Computed values

Crystal, Theory, Remark, Minimum Au-Au distance [Å]
Σ43 (335)[1-10] symmetric tilt grain boundary in fcc Au, r2SCAN, a lower structure may exist, 2.78